PBE+D3(BJ) gives MoSSe (space group P6$_{3}$mc) a lattice parameter along the a axis of 3.210 angstrom, a cell length c of 12.35 angstrom, a crystal density of 6.234 g cm⁻³ and an average distance from each atom to its closest neighbor of 2.443 angstrom.

DFT-PBEsol predicts that Co$_{3}$NiSi$_{8}$ (space group Cmmm) has a lattice parameter along the a axis of 7.518 angstrom, a lattice parameter b of 10.65 angstrom, a cell length c of 3.764 angstrom, a crystal density of 5.069 g cm⁻³, an average distance from each atom to its closest neighbor of 2.294 angstrom and a minimum distance from Ni to its nearest neighbors of 2.322 angstrom.

DFT-PBEsol gives CaAl$_{2}$ZrO$_{6}$ (space group I$\bar{4}$2m) (at 5 GPa) a lattice parameter along the a axis of 5.091 angstrom, a cell length c of 7.352 angstrom, a crystal density of 4.902 g cm⁻³, an average distance from each atom to its closest neighbor of 1.936 angstrom and a Ca-site bond length averaged over the 20 nearest neighbours of 2.812 angstrom.

DFT-PBEsol gives MgCdCu4Si2Se8 (space group Pm) (+1% biaxial strain in the (001) plane) a lattice parameter along the a axis of 6.568 angstrom, a lattice parameter b of 8.036 angstrom, a cell length c of 6.681 angstrom, a crystal density of 5.080 g cm⁻³, an average distance from each atom to its closest neighbor of 2.367 angstrom and a minimum distance from Cd to its nearest neighbors of 2.629 angstrom.

DFT-PBEsol gives AgBiPCl (space group Pmn2$_{1}$) a lattice parameter along the a axis of 4.073 angstrom, a lattice parameter b of 10.51 angstrom, a cell length c of 4.338 angstrom, a crystal density of 6.856 g cm⁻³ and an average distance from each atom to its closest neighbor of 2.524 angstrom.

DFT (r2SCAN) predicts that ZrVN$_{2}$ (space group R$\bar{3}$m) (at 4 GPa) has a lattice parameter along the a axis of 3.105 angstrom, a cell length c of 14.70 angstrom, a crystal density of 6.907 g cm⁻³, an average distance from each atom to its closest neighbor of 2.148 angstrom, a minimum distance from V to its nearest neighbors of 2.124 angstrom and a largest V–ligand distance in the first coordination shell of 2.124 angstrom.

DFT (r2SCAN) gives Nb$_{3}$Mo$_{3}$C$_{4}$ (space group P4mm) (-1.6% biaxial strain in the (001) plane) a lattice parameter along the a axis of 3.083 angstrom, a cell length c of 12.66 angstrom, a crystal density of 8.480 g cm⁻³, an average distance from each atom to its closest neighbor of 2.123 angstrom, a minimum distance from Nb to its nearest neighbors of 2.135 angstrom and a largest Nb–ligand distance in the first coordination shell of 2.180 angstrom.

DFT-PBE predicts that Tm$_{3}$Ni$_{7}$B$_{2}$ (space group P6$_{3}$/mmc) has a lattice parameter along the a axis of 5.022 angstrom and a cell length c of 14.23 angstrom. Experiment gives it a = 5.013 Å (298 K).